Computed values

Within r²SCAN+D3(BJ), a sheet of TiMoSe4 (titanium molybdenum selenide) [Cm, #8] (2-layer) is found to have a calculated energy gap of 0.00 eV.